r2SCAN+rVV10 predicts that C9H7AgN2 (space group P21) has a formation energy from the elements of 0.0 eV/atom.
DFT (r2SCAN) predicts that Ca3Pd2Pt (space group P4/mmm) has an interband imaginary permittivity ε″ at 0.5 eV of 49, an interband imaginary permittivity ε″ at 0.75 eV of 43, an interband imaginary permittivity ε″ at 1 eV of 59, an interband imaginary permittivity ε″ at 1.25 eV of 40, an interband imaginary permittivity ε″ at 1.5 eV of 22 and an interband imaginary permittivity ε″ at 2 eV of 8.9.